Simulation summary

Compound, System, Method, Remark, Depth of the bulk valence band maximum below the vacuum level of the positive polar face [eV], Ionization energy from the bulk VBM at the negative polar surface [eV]
a free-standing (001) film of 2 cation layers cut from polar orthorhombic (Pca21) Hf0.5Zr0.5O2, "polar axis c, Hf and Zr in alternate planes, with 2 H2O taken up on each face and 1 × (H⁺ taken off on the positive face and H⁺ added on the negative face) per 26 Å² cell", r2SCAN+rVV10, the same calculation in HSE06 missed its lab check; sensitive to the arrangement of H; the k-mesh can miss a band edge, 6.07, 6.24
"slab model of the orthorhombic Pca21 HfO2 (011) surface (free-standing, 8 cation layers)", "polar axis c, at +1.5% biaxial strain, bare", r2SCAN+rVV10, the same calculation in HSE06 missed its lab check; it may have no barrier to the lower form; only metastable; the k-mesh can miss a band edge, 5.42, 7.14